Calculated properties

## Cd2P3I (C2/c), (001) surface, 7.4 Å film
r2SCAN results
surface energy γ: 0.72 J/m^2

## hexagonal InGaAlAs<sub>3</sub> (P6<sub>3</sub>mc, no. 186), (10-10) surface plane, 7.1 Å film
LDA results
remark: doubtful: it includes the strain energy of another functional's geometry
surface energy γ: 0.63 J/m^2

## tetragonal TiNbN<sub>2</sub> (I4<sub>1</sub>/amd, no. 141), (001) surface plane, 6.4 Å film
r2SCAN results
surface energy γ: 1.43 J/m^2

## rhombohedral ZrTi<sub>2</sub>NbN<sub>4</sub> (R3m, no. 160), (11-20) surface plane, 6.1 Å film
r2SCAN results
remark: doubtful: it includes the strain energy of another functional's geometry
surface energy γ: 2.69 J/m^2

## β-NaFeO2-type LiGaS<sub>2</sub>, (010) surface plane, 7.9 Å film
LDA results
remark: doubtful: it includes the strain energy of another functional's geometry
surface energy γ: 0.61 J/m^2

## trigonal InAlN<sub>2</sub> (P3m1, no. 156), (11-20) surface plane, 5.0 Å film
PBE results
remark: doubtful: it includes the strain energy of another functional's geometry
surface energy γ: 1.56 J/m^2

## layered LiMoO<sub>2</sub> (R-3m, no. 166), (11-20) surface plane, 6.9 Å film
PBEsol results
surface energy γ: 1.87 J/m^2

## monoclinic In<sub>3</sub>Cu<sub>5</sub>O<sub>4</sub> (P2, no. 3), (100) surface plane, 9.0 Å film
r2SCAN results
remark: doubtful: it includes the strain energy of another functional's geometry
surface energy γ: 0.38 J/m^2

## orthorhombic FeCo<sub>2</sub>Pt (Pmmm, no. 47), (110) surface plane, 6.3 Å film
r2SCAN results
remark: doubtful: it includes the strain energy of another functional's geometry
surface energy γ: 1.93 J/m^2

## tetragonal LuNi<sub>2</sub>B<sub>2</sub>C (I4/mmm, no. 139), (100) surface plane, 3.4 Å film
r2SCAN results
remark: doubtful: it includes the strain energy of another functional's geometry
surface energy γ: 2.40 J/m^2

## rhombohedral In<sub>2</sub>PSb (R3m, no. 160), (11-20) surface plane, 8.8 Å film
PET-OMAD-S (machine-learned potential) results
surface energy γ: 0.44 J/m^2

## monoclinic MgSiO<sub>3</sub> (C2/m, no. 12), (100) surface plane, 6.3 Å film
SevenNet-0 (machine-learned potential) results
surface energy γ: 0.12 J/m^2

## NbW2CrP2 (P4mm), (110) surface, 6.8 Å film
r2SCAN results
remark: doubtful
surface energy γ: 1.72 J/m^2

## orthorhombic NaSi<sub>2</sub>N<sub>3</sub> (Cmc2<sub>1</sub>, no. 36), (110) surface plane, 14.3 Å film
PBE results
remark: doubtful: it includes the strain energy of another functional's geometry
surface energy γ: 1.34 J/m^2

## trigonal TaGeSi (P3<sub>2</sub>12, no. 153), (0001) surface plane, 4.4 Å film
PET-MAD-S 1.6 (machine-learned potential) results
surface energy γ: 2.01 J/m^2

## lakargiite (CaZrO<sub>3</sub>), (100) surface plane, 8.7 Å film
SevenNet-0 (machine-learned potential) results
surface energy γ: 1.10 J/m^2

## orthorhombic TiVO<sub>4</sub> (Cmmm, no. 65), (100) surface plane, 9.6 Å film
PBEsol results
remark: doubtful: it includes the strain energy of another functional's geometry
surface energy γ: 0.84 J/m^2

## monoclinic Ti<sub>2</sub>SiGe<sub>3</sub> (C2, no. 5), (100) surface plane, 6.4 Å film
PBEsol results
surface energy γ: 1.71 J/m^2

## monoclinic SnGe<sub>2</sub>SeTe<sub>2</sub> (Cm, no. 8), (010) surface plane, 8.5 Å film
PET-OMat-S (machine-learned potential) results
surface energy γ: 0.17 J/m^2

## C54 TiGe<sub>2</sub> (Fddd, no. 70), (010) surface plane, 6.4 Å film
PBEsol results
surface energy γ: 1.50 J/m^2

## tetragonal LaCu<sub>2</sub>Sn<sub>2</sub> (P4/nmm, no. 129), (100) surface plane, 9.0 Å film
PET-OMAD-S (machine-learned potential) results
surface energy γ: 0.84 J/m^2

## monoclinic Mg<sub>5</sub>Se<sub>2</sub>Te<sub>3</sub> (C2/m, no. 12), (100) surface plane, 13.7 Å film
r2SCAN results
surface energy γ: 0.39 J/m^2

## FeSi-type OsSi, (001) surface plane, 9.5 Å film
PBEsol results
surface energy γ: 3.00 J/m^2

## CsRbSiBrI5 (Imm2), (010) surface, 11.9 Å film
PBEsol results
surface energy γ: 0.09 J/m^2